{"formula": "InCuXeBr4", "sg": "R3c, #161", "xc": "r2SCAN+rVV10", "enthalpy of formation [eV per atom]": -0.65}
{"formula": "Ga3PtLa5P", "sg": "Imm2, #44", "xc": "r²SCAN", "enthalpy of formation [eV per atom]": -0.98}
{"formula": "Ir2CoMn", "sg": "P4/mmm, #123", "xc": "r²SCAN", "enthalpy of formation [eV per atom]": -0.18}
{"formula": "Ta2V6Fe4Ru12ZnGe7", "sg": "F-43m", "xc": "r²SCAN", "enthalpy of formation [eV per atom]": -0.33}
{"formula": "AlHg3CuO5", "sg": "P-1, #2", "xc": "r2SCAN+rVV10", "enthalpy of formation [eV per atom]": -1.18}
{"formula": "CoSnSi2", "sg": "P21/c", "xc": "r²SCAN", "enthalpy of formation [eV per atom]": -0.23}
{"formula": "Ge3WN6", "sg": "P1, #1", "xc": "r²SCAN", "enthalpy of formation [eV per atom]": -0.03}
{"formula": "WLaO5", "sg": "P-1, #2", "xc": "r2SCAN+rVV10", "enthalpy of formation [eV per atom]": -2.76}
{"formula": "Sr2Y2S5", "sg": "P21/m", "xc": "r²SCAN", "enthalpy of formation [eV per atom]": -2.44}
{"formula": "Bi4Li2Se7", "sg": "P-3m1, #164", "xc": "r2SCAN+rVV10", "enthalpy of formation [eV per atom]": -0.63}
{"formula": "GaFe3K4O8", "sg": "Cc, #9", "xc": "PBE0", "enthalpy of formation [eV per atom]": -1.79}
{"formula": "SnMoTi2", "sg": "Cmcm, #63", "xc": "r²SCAN", "enthalpy of formation [eV per atom]": -0.37}
{"formula": "Er2TiS5", "sg": "Pnma", "xc": "r2SCAN+rVV10", "enthalpy of formation [eV per atom]": -2.06}
{"formula": "IrScS3", "sg": "P2_1/c, #14", "xc": "r2SCAN+rVV10", "enthalpy of formation [eV per atom]": -1.22}
{"formula": "W2NiO7", "sg": "P-1, #2", "xc": "r2SCAN+U+rVV10", "enthalpy of formation [eV per atom]": -2.03}
{"formula": "WMn2O5", "sg": "Pbca, #61", "xc": "r2SCAN+U", "enthalpy of formation [eV per atom]": -2.17}